DFT results

## KVS₂O₈ (R3̄, #148), fluorine atom occupying an oxygen lattice site (4-fold site), site fraction 1/32
r2SCAN meta-GGA results
lattice constant a: 4.857 Å
lattice constant c: 23.16 Å
mean distance from the doped site to its nearest neighbour: 1.586 Å
change in volume per atom: -0.048 %

## ordered CuSnP₁.₅Sb₀.₅ (C2, #5)
r2SCAN meta-GGA results
lattice constant a: 12.64 Å
lattice constant b: 5.659 Å
lattice constant c: 5.625 Å
density: 5.261 g/cm³
mean distance to the nearest neighbour: 2.367 Å
β of the conventional cell: 114.7 °

## NbPtSi (Pnma), Cu substituting for Pt, 1 in 8
r2SCAN meta-GGA results
lattice constant a: 6.440 Å
lattice constant b: 3.800 Å
lattice constant c: 7.385 Å
mean distance from the doped site to its 4 nearest neighbours: 2.401 Å
change in volume per atom: -0.852 %

## NaLiMnI₄ (I4̄, #82)
r2SCAN meta-GGA results
lattice constant a: 6.937 Å
lattice constant c: 11.95 Å
density: 3.421 g/cm³
mean distance to the nearest neighbour: 2.773 Å
mean distance from I to its 3 nearest neighbours: 2.854 Å